Computed values

interstitial O in a stack of monoclinic HfO2(010) sandwiched between W(110) electrodes (in the electrode, 2.5 Å from interface 1, 9.4×10¹³ cm⁻²) was studied in r2SCAN meta-GGA (remark: one site in one model), where its closest-neighbor bond length of the O atom, to W equals 1.93 Å and its QTAIM atomic charge of O equals -1.32 e.